crystal, symmetry, case, method, resistivity at 300 K [μΩ cm], measured
Zr4SiC2P, P-6m2, -, DFT (PBEsol), 39.2, -
Cu2In, P4/nmm, -, DFT (PBEsol), 4.8, -
WTaGeSi3, Amm2, -, r2SCAN meta-GGA, 13.4, -
V4InC2As, P-6m2, -, r2SCAN meta-GGA, 45.4, -
HfMoP, P-62m, -, r2SCAN meta-GGA, 44.7, -
YRuGa5, P4/mmm, -, r2SCAN meta-GGA, 20.8, -
ordered CuS0.5Te0.5, P-4m2, "(100) biaxial strain, ε = +2.4%", r2SCAN meta-GGA, 26.2, -
Ca2AgZn2, Immm, -, DFT (PBEsol), 15.3, -
TiRu3RhAl3, Amm2, -, DFT (PBEsol), 10.1, -
Ca2LaAl9, R-3m, -, r2SCAN meta-GGA, 33.0, -
GaBNSb, P3m1, +2.4% biaxial strain in the (0001) plane, DFT (PBEsol), 52.0, -
α-W2C, P-3m1, -, DFT (PBEsol), 14.2, W2C (phase not stated): resistivity = 80 μΩ cm (approximate)